First-principles data

1. amorphous InGaZnO4 (cooled at 3 K/ps), O atom (bonded to 2 In and 1 Ga; 3.15 Å from the defect) at an O vacancy (charge 0; the missing O was bonded to 1 In and 2 Ga; nearest metals Ga at 1.5 Å, Ga at 1.7 Å, In at 2.4 Å, In at 3.2 Å and Ga at 3.6 Å): LAK on r²SCAN geometries (remark: such values missed their lab check; a learned potential made the glass) ¹⁷O NMR quadrupolar coupling parameter C_Q 5.09 MHz